Simulation summary

reaction HCl* → Cl* + H* on Si-terminated C54-TiSi2(111) precovered with 7.3 Cl per nm², 1.36 nm² cell; optB88-vdW//rev-vdW-DF2 (remark: the same calculation in rev-vdW-DF2 missed its lab check on clean surfaces' barriers; the surface itself rearranges; an adsorbed state may be short-lived; the layer has a lower arrangement that the search missed; counts from the reactant's rearranged layer; the top may be too high, as its layer is in a higher form than the reactant's; may include a further rebuilding of the surface); reverse reaction barrier with respect to separately adsorbed products: 1.39 eV
dissociation of adsorbed C2H4 into adsorbed CH2CH and H on C-precovered Ir(111) (3.9 C atoms per nm²), 1.03 nm² cell; RPBE//rev-vdW-DF2 (remark: the layer rearranges into a lower form than its reference; the search may have missed a lower arrangement of the layer); reverse reaction barrier with respect to separately adsorbed products: 0.35 eV
reaction Al(N(CH3)2)2* → Al(N(CH3)2)* + N(CH3)2* on Al-terminated θ-CuAl2(001) precovered with 13.7 O per nm², 1.46 nm² cell; rev-vdW-DF2 (remark: this method missed its lab check on clean surfaces' barriers; the surface itself rearranges; the layer rearranges into a lower form than its reference; the layer has a lower arrangement that the search missed; the saddle has no imaginary mode on a rigid slab; may include a further rebuilding of the surface); reverse reaction barrier with respect to separately adsorbed products: 0.66 eV
dissociation of adsorbed Si2H6 into adsorbed SiH3SiH2 and H on O-precovered Ru(0001) (11.8 O atoms per nm²), 1.02 nm² cell; r2SCAN+rVV10//rev-vdW-DF2 (remark: the same calculation in rev-vdW-DF2 missed its lab check on clean surfaces' barriers); reverse reaction barrier with respect to separately adsorbed products: 0.88 eV
dissociation of adsorbed SiH2Cl2 into adsorbed SiHCl2 and H on Co/Si-terminated CoSi(100) with 8.5 preadsorbed Cl atoms per nm², 1.17 nm² cell; rev-vdW-DF2 (remark: this method missed its lab check on clean surfaces' barriers; the surface itself rearranges; the layer rearranges into a higher form than its reference, and a lower one may exist; the products may have a lower form, or attract; getting through the layer probably has a higher barrier; the top lies below the separated reactants or products); reverse reaction barrier with respect to separately adsorbed products: -0.19 eV
Si2H6* → 2 SiH3* on (CH3)3CN-precovered Mo(110) (2.9 (CH3)3CN/nm²), 1.75 nm² cell; RPBE//rev-vdW-DF2 (remark: an adsorbed state may be short-lived; the path may rise further; only an estimate, as no saddle converged); reverse reaction barrier with respect to separately adsorbed products: 3.29 eV
Si2H6* + Cl* → SiH3SiH2* + HCl* on Rh(111) (6.0 Cl/nm² precoverage), 1.01 nm² cell; r2SCAN+rVV10//rev-vdW-DF2 (remark: the same calculation in rev-vdW-DF2 missed its lab check on clean surfaces' barriers; a bond is so stretched that an adsorbate may be little more than its pieces; an adsorbed state may be short-lived; the path may rise further; only an estimate, as no saddle converged; the slab's lower magnetic state isn't used); reverse reaction barrier with respect to separately adsorbed products: 3.08 eV
surface reaction SiF4(a) → SiF3(a) + F(a) on the Si termination of tetragonal MoSi2(112) in the presence of 14.5 preadsorbed F atoms per nm², 1.24 nm² cell; r2SCAN+rVV10//rev-vdW-DF2 (remark: the same calculation in rev-vdW-DF2 missed its lab check on clean surfaces' barriers; the surface itself rearranges; the layer rearranges into a higher form than its reference, and a lower one may exist; an adsorbed state may be short-lived; the layer has a lower arrangement that the search missed; counts from the reactant's rearranged layer; the top may be too high, as its layer is in a higher form than the reactant's; may include a further rebuilding of the surface; only an estimate, as no saddle converged); reverse reaction barrier with respect to separately adsorbed products: 2.31 eV
the reaction CN* → C* + N* on Si-terminated CoSi2(111) precovered with 16.1 Si per nm², 1.12 nm² cell; RPBE//rev-vdW-DF2 (remark: the surface itself rearranges; the saddle has no imaginary mode on a rigid slab; the products may have a lower form, or attract); reverse reaction barrier with respect to separately adsorbed products: 0.52 eV
the reaction Ni(CH2CHCH2)* → Ni(CH2CHCH)* + H* on Al/Ni-terminated NiAl(110) precovered with 6.4 Al(CH3) per nm², 0.94 nm² cell; r2SCAN+rVV10//rev-vdW-DF2 (remark: the same calculation in rev-vdW-DF2 missed its lab check on clean surfaces' barriers; the layer rearranges into a higher form than its reference, and a lower one may exist; an adsorbed state may be short-lived); reverse reaction barrier with respect to separately adsorbed products: 0.08 eV